Calculated properties

| Crystal | Symmetry | Functional | Decrease in the HSE06 bandgap on including SOC [eV] |
|---|---|---|---|
| Bi₄As₂S₃ | R3̄m | HSE06 with spin-orbit coupling | 0.00 |
| Sc₃AsS₂ | Immm | HSE06 with spin-orbit coupling | 0.00 |
| ZrSbH | P4/nmm | HSE06 with spin-orbit coupling | 0.00 |
| intermetallic CaAuBi | F4̄3m | HSE06 with spin-orbit coupling | 0.00 |